{"formula": "In2TeS", "sg": "R3m", "xc": "LDA", "hole mass (harmonic mean over directions) [m_e]": 0.306}